When YNbSi (space group I4/mmm) is calculated with DFT-PBEsol, the N(E) within ~0.2 eV of E$_F$ is 1.125 states/eV per atom, the c$_{11}$ is 137.2 GPa, the c$_{12}$ is 141.7 GPa, the c$_{13}$ is 59.40 GPa, the c$_{33}$ is 197.4 GPa and the c$_{44}$ is 67.58 GPa.
We ran r2SCAN+SOC on RuB (space group Immm) and found that its N(E) within ~0.2 eV of E$_F$ is 0.295 states/eV per atom and its avg. Fermi velocity v$_F$ is 6.455 10⁵ m/s.
When the (010) Sc$_3$TaNb$_2$C$_6$ surface (space group C2/m) (14.3 Å slab) is calculated with DFT-r2SCAN, the N(E) within ~0.2 eV of E$_F$ is 0.229 states/eV per atom.
We ran DFT-PBEsol on a (100) film of AgAl (about 9 Å thick ({110} on the underlying cubic axes)) and found that its N(E) within ~0.2 eV of E$_F$ is 0.398 states/eV per atom.